r²SCAN predicts that interstitial H in BN in F-43m (charge -1) (remark: such values missed their lab check, which had only other elements) has a defect-induced change in the 1s binding energy of one boron atom 1.2 Å from the center of the defect (initial-state model, relative to the perfect crystal) of -1.34 eV, an initial-state chemical shift of the B 1s binding energy with respect to the defect-free host, averaged over 3 atoms located 1.6 Å from the center of the defect of -0.41 eV, an initial-state chemical shift of the B 1s binding energy with respect to the defect-free host, averaged over 5 atoms located 3.0 Å from the center of the defect of -0.67 eV and an initial-state chemical shift of the B 1s binding energy with respect to the defect-free host, averaged over 3 atoms located 3.9 Å from the center of the defect of -0.85 eV.
r2SCAN + a Boltzmann size-effect model gives half-Heusler MgPtSb ((110) top surface, current along [1-10], single crystal with fully diffuse surfaces) (remark: not checked against measurements; its bulk resistivity comes from a calculation that missed its lab check) a ρ(295 K) of a square wire, w = h = 5 nm of 36.1 micro-ohm cm, a ρ(295 K) of a square wire, w = h = 10 nm of 23.4 micro-ohm cm and a ρ(295 K) of a square wire, w = h = 20 nm of 17.0 micro-ohm cm.
r2SCAN-D4//PBE0-D3(BJ) predicts that the gas-phase reaction Ga(NEtMe)3 → Ga(NHMe)(NEtMe)2 + C2H4 (remark: not checked against measurements) has a ΔH‡ (298 K), one step of 254.0 kJ/mol.
r2SCAN+rVV10 with PBEsol's Born charges and ε∞ gives anatase TiO2 with 1 In for Ti and 1 V for Ti in 8 formula units (lowest arrangement found, stress-free, space group Cmm2, the ideal anatase cell's axes a ≤ b, single domain at 0 K and fixed strain) (remark: this method missed its lab check; the cell is polar, so this may be a frozen ferroelectric's response) a dielectric constant along a between fields of ±1 MV/cm of 80.7, a change in a-axis polarization from 0 to 1 MV/cm of 7.06 μC/cm² and an energy-storage density W at E = 1 MV/cm (E ∥ a) of 3.03 J/cm³.
r2SCAN+rVV10 gives La,P-codoped polar orthorhombic Hf₀.₅Zr₀.₅O₂ (Pca2₁) with 6.25% La and 6.25% P on the cation sites (stress-free, one quasi-random Hf14Zr14La2P2O64 cell) (remark: the polar phase is strongly distorted; a more distorted form of the stress-free polar phase is lower) a volume per cation of 34.46 Å3 and an average anion off-centering along the polar direction, relative to the fluorite sites of 0.182 Å.
r2SCAN-D4//ωB97X-D3(BJ) gives the gas-phase ligand exchange NbF5 + SiCl4 → NbClF4 + SiCl3F (remark: not checked against measurements) a singlet TS enthalpy relative to isolated reactants (T = 298 K) of 58.6 kJ/mol.
PBE0-D3(BJ)//ωB97X-D3(BJ) predicts that the gas-phase dissociative ionization e⁻ + AlCpCl → AlCp + Cl⁺ + 2 e⁻ (remark: not checked against measurements) has a thermochemical threshold Eth(0 K) of 15.85 eV.
r2SCAN + Boltzmann transport with a constant relaxation time predicts that YMgAg in P6̄2m (r2SCAN structure) (remark: this method missed its lab check on Hall coefficients for a constant mean free path; so anisotropic that a polycrystal's value can lie far from the mean) has a 295 K ordinary Hall coeff. (low field, B along a, − for electrons, + for holes) of 3.88 ×10⁻¹⁰ m³/C, an ordinary weak-field Hall coefficient at 295 K with the field along the c axis (negative for electron-like carriers) of 7.55 ×10⁻¹⁰ m³/C and an orientation-averaged normal Hall coefficient at 295 K (low field, negative for n-type conduction) of 5.11 ×10⁻¹⁰ m³/C.